N,N'-di-tert-butylacetamidine adsorbed on α-cristobalite SiO2(101) with 4.9 single silanols per nm², 0.61 intact molecules per nm² | rev-vdW-DF2//r2SCAN+rVV10 (remark: the same calculation in r2SCAN+rVV10 missed its lab check) | adsorption energy (negative if bound) -1.13 eV